non-crystalline SiC hydrogenated to 42 at.% H (cell formula Si$_{40}$C$_{44}$H$_{60}$), one N2 molecule, bottleneck in one glass cell, ring composition 12 Si + 12 C, center-to-nearest-atom distance 1.37 Å in the unperturbed host, shortest contact r(N···H) = 2.19 Å / r2SCAN+rVV10 (remark: not checked against measurements; the glass is a bond-switching model) / permeation barrier (highest point on the lowest-barrier path through the glass, relative to the free gas) 2.19 eV / overall diffusion barrier along the optimal minimum-energy path (MEP) through the glass, referenced to the lowest-energy site 1.88 eV / ZPE correction to the permeation barrier 0.06 eV
organosilicate glass (SiCOH) with 25% of the bridging O atoms replaced by CH$_2$ (Si$_{32}$C$_{16}$O$_{48}$H$_{32}$ supercell), one Ar atom, in the ring of 8 Si, 3 C and 5 O atoms forming one cell's bottleneck, centered 1.76 Å from the closest atom of the undeformed glass, with a closest contact of 2.32 Å between Ar and H / rev-vdW-DF2 on r2SCAN+rVV10 geometries (remark: not checked against measurements; the glass is a bond-switching model) / permeation barrier (highest point on the lowest-barrier path through the glass, relative to the free gas) 0.66 eV / overall diffusion barrier along the optimal minimum-energy path (MEP) through the glass, referenced to the lowest-energy site 0.86 eV
amorphous sp²-BN, one N2 molecule, at one cell's bottleneck, in a ring of 5 B and 5 N atoms, centred 1.93 Å from the nearest atom of the undisturbed glass, closest contact N to B 1.95 Å / PBE0-D3(BJ) on r2SCAN+rVV10 geometries (remark: not checked against measurements; the glass is a bond-switching model; for the intact gas, which may also react with the glass) / permeation barrier (highest point on the lowest-barrier path through the glass, relative to the free gas) 5.62 eV / overall diffusion barrier along the optimal minimum-energy path (MEP) through the glass, referenced to the lowest-energy site 5.97 eV
PSG with a cation fraction P/(P + Si) of 1/9 (model Si$_{32}$P$_4$O$_{74}$), one HCl molecule / PBE0-D3(BJ) on r2SCAN+rVV10 geometries (remark: not checked against measurements; the glass is a bond-switching model; for the intact gas, which may also react with the glass; in some cells a lower path may be missing) / activation energy for permeation, from the gas phase to the top of the easiest path through the glass (median of 5 cells) 1.13 eV / median diffusion activation energy E$_D$ (5 cells, maximum along the most favourable pathway through the glass, measured from the most stable site) 1.58 eV
porous organosilicate glass (SiCOH) with two methyl groups to three Si (modelled as Si27C18O45H54), one CO2 molecule, at one cell's bottleneck, centred 2.68 Å from the nearest atom of the undisturbed glass, closest contact C to H 2.72 Å / r2SCAN on r2SCAN+rVV10 geometries (remark: not checked against measurements; the glass is a bond-switching model; a lower path may be missing) / permeation barrier (highest point on the lowest-barrier path through the glass, relative to the free gas) -0.07 eV / overall diffusion barrier along the optimal minimum-energy path (MEP) through the glass, referenced to the lowest-energy site 0.17 eV
reduced-density amorphous SiO$_2$, one Ne atom, diffusion bottleneck of a single cell, in an Si9O9 ring, centered 2.68 Å from the closest atom of the guest-free glass, closest contact d(Ne–O) = 2.74 Å / r2SCAN on r2SCAN+rVV10 geometries (remark: not checked against measurements; the glass is a bond-switching model) / permeation barrier (highest point on the lowest-barrier path through the glass, relative to the free gas) 0.01 eV / overall diffusion barrier along the optimal minimum-energy path (MEP) through the glass, referenced to the lowest-energy site 0.07 eV
amorphous SiOCN (hydrogen content 11 at.%, cell composition Si$_{40}$O$_{40}$N$_{18}$C$_{10}$H$_{14}$), one Xe atom, at the bottleneck of one simulation cell, in a ring of 11 Si, 2 C, 2 N and 7 O atoms, centered 2.32 Å from the nearest atom of the unperturbed glass, shortest contact Xe–H 2.56 Å / rev-vdW-DF2 on r2SCAN+rVV10 geometries (remark: not checked against measurements; the glass is a bond-switching model) / permeation barrier (highest point on the lowest-barrier path through the glass, relative to the free gas) 1.25 eV / overall diffusion barrier along the optimal minimum-energy path (MEP) through the glass, referenced to the lowest-energy site 1.64 eV
hydrogenated amorphous silicon carbonitride (SiCN:H) with 39% H (modelled as Si36N22C28H54), one Kr atom, at one cell's bottleneck, in a ring of 13 Si, 10 C and 3 N atoms, centred 1.66 Å from the nearest atom of the undisturbed glass, closest contact Kr to H 2.51 Å / r2SCAN on r2SCAN+rVV10 geometries (remark: not checked against measurements; the glass is a bond-switching model) / permeation barrier (highest point on the lowest-barrier path through the glass, relative to the free gas) 1.17 eV / overall diffusion barrier along the optimal minimum-energy path (MEP) through the glass, referenced to the lowest-energy site 1.18 eV
HfO$_2$ in the amorphous state, one Kr atom, passing through the bottleneck of one cell (ring of 5 Hf and 5 O), centred 0.69 Å from the nearest atom of the undeformed glass, tightest contact Kr to Hf at 2.53 Å / rev-vdW-DF2 on r2SCAN+rVV10 geometries (remark: not checked against measurements; a learned potential made the glass; bonds of the glass change; a lower path may be missing) / permeation barrier (highest point on the lowest-barrier path through the glass, relative to the free gas) 6.63 eV / overall diffusion barrier along the optimal minimum-energy path (MEP) through the glass, referenced to the lowest-energy site 5.22 eV
organosilica glass (SiCOH) with Si:CH3 = 3:1 (model composition Si$_{30}$C$_{10}$O$_{55}$H$_{30}$), one H2 molecule, one supercell's bottleneck, ring window of 11 Si + 11 O atoms, centered 1.76 Å from the nearest atom of the guest-free host, minimum contact distance d(H–H) = 2.01 Å / rev-vdW-DF2 on r2SCAN+rVV10 geometries (remark: not checked against measurements; the glass is a bond-switching model) / permeation barrier (highest point on the lowest-barrier path through the glass, relative to the free gas) 0.35 eV / overall diffusion barrier along the optimal minimum-energy path (MEP) through the glass, referenced to the lowest-energy site 0.47 eV
Si$_{28}$B$_6$P$_4$O$_{75}$ glass (a borophosphosilicate with Si, B and P in the atomic proportions 14:3:2), one N2 molecule / PBE0-D3(BJ) on r2SCAN+rVV10 geometries (remark: not checked against measurements; the glass is a bond-switching model) / activation energy for permeation, from the gas phase to the top of the easiest path through the glass (median of 5 cells) 0.97 eV / median diffusion activation energy E$_D$ (5 cells, maximum along the most favourable pathway through the glass, measured from the most stable site) 1.18 eV
a-SiOC (9 at.% C, H-free, Si$_{42}$C$_{10}$O$_{64}$ supercell), one CH4 molecule, diffusion bottleneck of a single cell, in an Si9O9 ring, centered 2.44 Å from the closest atom of the guest-free glass, closest contact d(H–O) = 2.21 Å / r2SCAN+rVV10 (remark: not checked against measurements; the glass is a bond-switching model) / permeation barrier (highest point on the lowest-barrier path through the glass, relative to the free gas) 0.61 eV / overall diffusion barrier along the optimal minimum-energy path (MEP) through the glass, referenced to the lowest-energy site 0.95 eV / ZPE correction to the permeation barrier 0.12 eV
FSG dielectric (SiOF) with [F] = 7 at.% (Si$_{36}$F$_8$O$_{68}$), one HF molecule / r2SCAN+rVV10 (remark: not checked against measurements; the glass is a bond-switching model; in some cells the gas only turns or shifts at the saddle) / activation energy for permeation, from the gas phase to the top of the easiest path through the glass (median of 5 cells) -0.14 eV / activation energy for permeation with ZPE correction (peak of the most favourable route through the glass, measured from the free gas, median across 5 cells) -0.07 eV / median diffusion activation energy E$_D$ (5 cells, maximum along the most favourable pathway through the glass, measured from the most stable site) 0.34 eV / activation energy for diffusion with ZPE correction (peak of the most favourable route through the glass, measured from the lowest-energy site, median across 5 cells) 0.34 eV
hydrogenated amorphous silicon nitride (SiN:H) with 20% H (modelled as Si44N62H26), one CO molecule / PBE0-D3(BJ) on r2SCAN+rVV10 geometries (remark: not checked against measurements; the glass is a bond-switching model; for the intact gas, which may also react with the glass; in some cells what the saddle joins is unconfirmed, or the gas reacts beyond the saddle) / activation energy for permeation, from the gas phase to the top of the easiest path through the glass (median of 5 cells) 2.55 eV / median diffusion activation energy E$_D$ (5 cells, maximum along the most favourable pathway through the glass, measured from the most stable site) 2.31 eV
a-C:H (36 at.% H, C$_{96}$H$_{54}$), one Xe atom, migration bottleneck of one amorphous cell, 15 C in the ring, nearest atom of the unperturbed glass 0.39 Å from the centre, shortest contact Xe···C = 2.04 Å / r2SCAN+rVV10 (remark: not checked against measurements; the glass is a bond-switching model; the gas is partly an ion, which semilocal DFT favours) / permeation barrier (highest point on the lowest-barrier path through the glass, relative to the free gas) 9.14 eV / overall diffusion barrier along the optimal minimum-energy path (MEP) through the glass, referenced to the lowest-energy site 9.50 eV / ZPE correction to the permeation barrier 0.03 eV
amorphous SiO$_2$ with one OH group per six Si atoms (Si$_{36}$O$_{75}$H$_6$ model), one HF molecule, diffusion bottleneck of a single cell, in an Si9O9 ring, centered 2.63 Å from the closest atom of the guest-free glass, closest contact d(H–O) = 1.72 Å / r2SCAN on r2SCAN+rVV10 geometries (remark: not checked against measurements; the glass is a bond-switching model; a lower path may be missing) / permeation barrier (highest point on the lowest-barrier path through the glass, relative to the free gas) -0.17 eV / overall diffusion barrier along the optimal minimum-energy path (MEP) through the glass, referenced to the lowest-energy site 0.42 eV
Si$_2$N$_2$O in the amorphous state, one Ar atom, bottleneck of one simulation box, ring composition Si6N2O4, nearest atom of the unperturbed glass 1.97 Å from the center, minimum guest–host separation r(Ar···N) = 2.38 Å / r2SCAN+rVV10 (remark: not checked against measurements; a learned potential made the glass) / permeation barrier (highest point on the lowest-barrier path through the glass, relative to the free gas) 3.77 eV / overall diffusion barrier along the optimal minimum-energy path (MEP) through the glass, referenced to the lowest-energy site 4.09 eV / ZPE correction to the permeation barrier 0.04 eV
organosilicate glass (SiCOH) with CH3/Si = 1 (Si$_{22}$C$_{22}$O$_{33}$H$_{66}$ model), one triplet O2 molecule / PBE0-D3(BJ) on r2SCAN+rVV10 geometries (remark: not checked against measurements; the glass is a bond-switching model; the search can miss sites where the gas takes an electron or reacts; in some cells a lower path may be missing, or what the saddle joins is unconfirmed, or the barrier is only a lower bound for its path, or the top is approximate, as no saddle converged, or the gas only turns or shifts at the saddle, or one of the path's saddles is unconfirmed, so the barrier may be too low) / activation energy for permeation, from the gas phase to the top of the easiest path through the glass (median of 5 cells) 0.17 eV / median diffusion activation energy E$_D$ (5 cells, maximum along the most favourable pathway through the glass, measured from the most stable site) 0.32 eV
amorphous SiBCN with 8% H (modelled as Si28B24N54C8H10), one CH4 molecule, at one cell's bottleneck, in a ring of 3 Si, 4 B, 1 C and 6 N atoms, centred 1.37 Å from the nearest atom of the undisturbed glass, closest contact H to H 1.90 Å / rev-vdW-DF2 on r2SCAN+rVV10 geometries (remark: not checked against measurements; the glass is a bond-switching model; for the intact gas, which may also react with the glass) / permeation barrier (highest point on the lowest-barrier path through the glass, relative to the free gas) 2.90 eV / overall diffusion barrier along the optimal minimum-energy path (MEP) through the glass, referenced to the lowest-energy site 3.37 eV